{"formula": "YTi2Ga2", "sg": "I4/mmm", "xc": "r²SCAN", "number of electrons in occupied 4d states per Y atom": 2.0, "centre of gravity of the occupied Y 4d states with respect to the Fermi energy [eV]": -1.72, "number of electrons in occupied 3d states per Ti atom": 2.8, "centre of gravity of the occupied Ti 3d states with respect to the Fermi energy [eV]": -1.19, "number of electrons in occupied 4s states per Ga atom": 1.1, "centre of gravity of the occupied Ga 4s states with respect to the Fermi energy [eV]": -6.58}
{"formula": "Cu2Sc2Ge3", "sg": "Cmcm", "xc": "r²SCAN", "number of electrons in occupied 4p states per Ge atom": 3.3, "centre of gravity of the occupied Ge 4p states with respect to the Fermi energy [eV]": -3.85}